We ran r2SCAN meta-GGA on CsK2I2Br (space group Cmmm) and found that its mean nearest-neighbour (NN) distance of iodine for a coordination number of 6 is 3.647 Å.